NiGeSi$_{2}$P$_{4}$ (I$\bar{4}$2m) | r²SCAN | bulk modulus: 107 GPa
Tb$_{4}$Gd$_{3}$CaN$_{8}$ (R$\bar{3}$m) | r²SCAN | bulk modulus: 152 GPa
RhY$_{3}$Sb$_{3}$ (P3m1) | r²SCAN | bulk modulus: 75 GPa
Y4GaS3 (I4/mmm) | r2SCAN+rVV10 | bulk modulus: 87 GPa
alpha-lithium gallate | r²SCAN | bulk modulus: 141 GPa
SrTaF7 (P21/m) | r²SCAN | bulk modulus: 59 GPa
RbSrBi (P4/nmm) | r2SCAN+rVV10 | bulk modulus: 16 GPa
Al$_{2}$SF$_{4}$ (P4$_{2}$/n) | r²SCAN | bulk modulus: 91 GPa
Ni$_{2}$Na$_{2}$C$_{6}$O$_{15}$ (R$\bar{3}$c) | r2SCAN+U | bulk modulus: 36 GPa
HfNa$_{2}$Te$_{3}$ (C2/m) | r2SCAN+rVV10 | bulk modulus: 32 GPa
RbZn4As3 (P4/mmm) | r2SCAN+rVV10 | bulk modulus: 41 GPa
Na$_{12}$C$_{5}$N$_{10}$ (C2/m) | r²SCAN | bulk modulus: 32 GPa